Calculated properties

At the r²SCAN level, a periodically ordered alloy containing 1 Mo_Ru per 16 Ru lattice sites in ruthenium (P6₃/mmc, hexagonal) (cell formula Ru₁₅Mo, SG P6̄m2, charge 0, tensile axis [0001], other σij = 0) shows a length of the most stretched Ru–Ru bond at 0% tensile strain of 2.641 Å, a length of the most stretched Ru–Ru bond at 1% tensile strain of 2.656 Å, a length of the most stretched Ru–Ru bond at 2.5% tensile strain of 2.680 Å, a length of the most stretched Ru–Ru bond at 5% tensile strain of 2.722 Å, a length of the most stretched Ru–Ru bond at 7.5% tensile strain of 2.765 Å and a length of the most stretched Ru–Ru bond at 8.8% tensile strain of 2.787 Å.